Calculated properties

We ran r2SCAN+rVV10 with HSE06 band edges on 1L-GaSe/1L-WTeS and found that its electron barrier from the lower sheet into the upper is 1.021 eV.

We ran r2SCAN+rVV10 with HSE06 band edges on 1L-W$_{0.75}$Mo$_{0.25}$S$_{2}$/1L-In2Se3-oct and found that its electron barrier from the lower sheet into the upper is 1.351 eV.

We ran r2SCAN+rVV10 with HSE06 band edges on 1L-arsenene/1L-In2Se3-oct and found that its electron barrier from the lower sheet into the upper is 1.614 eV.

When 1L-InSe/1L-SnSe is calculated with r2SCAN+rVV10 with HSE06 band edges, the electron barrier from the lower sheet into the upper is -0.843 eV.

We ran r2SCAN+rVV10 with HSE06 band edges on 1L-WSTe/1L-PtSTe and found that its electron barrier from the lower sheet into the upper is 0.683 eV.

We ran r2SCAN+rVV10 with HSE06 band edges on 1L-GeS/1L-WSi$_{2}$N$_{4}$ and found that its electron barrier from the lower sheet into the upper is -0.114 eV.

When 1L-MoTeS/1L-WSe$_{2}$ is calculated with r2SCAN+rVV10 with HSE06 band edges, the electron barrier from the lower sheet into the upper is -1.177 eV.

We ran r2SCAN+rVV10 with HSE06 band edges on ZrNCl on MoSe2 and found that its electron barrier from the lower sheet into the upper is -0.703 eV.

When 1L-InSe/1L-PtSSe is calculated with r2SCAN+rVV10 with HSE06 band edges, the electron barrier from the lower sheet into the upper is -0.169 eV.

When WTe2 on HfSeS is calculated with r2SCAN+rVV10 with HSE06 band edges (remark: unreliable, as it has next to no gap), the electron barrier from the lower sheet into the upper is 1.050 eV.

We ran r2SCAN+rVV10 with HSE06 band edges on 1L-GaS/1L-SnS and found that its electron barrier from the lower sheet into the upper is -0.565 eV.

When 1L-antimonene/1L-SnS is calculated with r2SCAN+rVV10 with HSE06 band edges, the electron barrier from the lower sheet into the upper is -0.415 eV.